{"compound": "GdPd2GaSi2", "space_group": "Cmmm", "method": "r2SCAN", "formation energy referenced to the P6/mmm phases of GdPd2Ga3 and GdPd2Si3 [meV/atom]": -23.65, "Voigt-Reuss-Hill Poisson ratio ν_VRH": 0.309, "polycrystalline longitudinal sound velocity [km s⁻¹]": 5.080, "speed of sound (shear waves, polycrystal) [km s⁻¹]": 2.672, "Debye temperature from elastic constants [K]": 348.5}